initially bare Ir(111), after adsorbing 3.9 H per nm², 0.76 nm² cell by r²SCAN+rVV10 (remark: from a provisional projection) → mean ICOHP of the intact back bonds to Ir before the modification (surface Ir bonded to 1 H of the added atoms) -1.53 eV, mean ICOHP of the intact back bonds to Ir after the modification (surface Ir bonded to 1 H of the added atoms) -1.41 eV